Simulation summary

compound & system & method & remark & interlayer relaxation between cation layers 1 and 2 relative to the bulk (numbered from the surface, averaged over both faces) [%] \\
\hline
a free-standing (010) film of 2 cation layers cut from polar orthorhombic (Pca21) Hf0.5Zr0.5O2 & polar axis c, Hf and Zr in alternate planes, in-plane lattice relaxed, with areas as cut, bare & r2SCAN+rVV10 & this method missed its lab check; the film left that phase as it relaxed, and what it became depends on the search & 2.5 \\